Simulation summary

formula & space group & system & method & remark & ΔE_sub [eV] \\
\hline
Ta2O5 & Pbam, no. 55 & substitutional Zr on the Ta site (Zr_Ta), substituted fraction x = 1/8 & BLYP & doubtful: it includes the strain energy of another functional's geometry & 0.93 \\
LaB6 & Pm-3m, no. 221 & substitutional Sr on the La site (Sr_La), substituted fraction x = 1/4 & GGA-PBEsol & doubtful & 0.77 \\
Cd5HgSTe5 & P3m1, no. 156 & substitutional P on the Te site (P_Te) (site 5 of 5), substituted fraction x = 1/15 & GGA-PBE & - & 1.49 \\
YC2 & Immm, no. 71 & substitutional Hf on the Y site (Hf_Y), doped at 1 in 8, biaxially strained by +1% in the (100) plane & GGA-PBE & - & 1.13 \\